First-principles data

| formula | space group | method | result |
|---|---|---|---|
| rhombohedral RbIn(0001) slab | R-3m, no. 166 | RPBE | hydrogen adsorption energy calculated with the RPBE functional 0.263 eV; DFT-RPBE CO adsorption energy -0.13 eV; RPBE adsorption energy of H relative to that of CO 0.40 eV |
| monoclinic AgMgGaTe3 | Cm, no. 8 | a fit to the RPA's screening (on r2SCAN's bands) | inverse screening length 1.13 Å⁻¹ |